Calculated properties

formula, space group, system, functional, result
Al2Mg6Sr, "P4/mmm, No. 123", -, PET-OMAD-S (machine-learned potential), polycrystalline shear modulus in the Voigt-Reuss-Hill approximation 18.46 GPa; polycrystalline Young's modulus (Hill) 47.44 GPa; elastic constant C11 54.02 GPa; elastic constant C12 22.81 GPa; elastic constant C13 32.70 GPa; elastic constant C33 46.31 GPa
PtPd3Fe4, I4/mmm, spins alternating (001) planes, rMS-RPBEl, density of states within about 0.4 eV of the Fermi energy 0.752 states/eV per atom; maximum local spin moment 3.128 Bohr magnetons